With r²SCAN+rVV10, we obtain for MgAuScSiS4 in R-3 a net spin moment of 0.00 μB per atom.

With DFT-r2SCAN, we obtain for LiBe3BO5 in Pmn21 a bulk elastic modulus of 205 GPa.